DFT results

r²SCAN+rVV10 gives GaPtCu2 [P4/mmm, No. 123] a ρ_calc of 12.53 g/cc, a decomposition energy (negative if stable) of 7 meV atom⁻¹, an E_coh of 4.69 eV atom⁻¹ and a Fermi-level density of states of 0.42 per eV per atom.
DFT-r2SCAN gives an Au3Pt2NaO6(110) slab [C2/m, No. 12] a specific surface energy of 1.1 J/m2.
DFT-r2SCAN gives an ordered IrGe0.5Si0.5(10-1) slab [P2_1/c, No. 14] a specific surface energy of 1.6 J/m2.
DFT-r2SCAN gives Au2CoFe6 [Immm, No. 71] a site magnetic moment (max.) of 3.03 μ_B, a μ0M of 1.90 T, a modulus of the electron spin polarization P(EF) of 47 % and an energy change from FM to the most stable non-FM ordering of 48 meV per magnetic atom.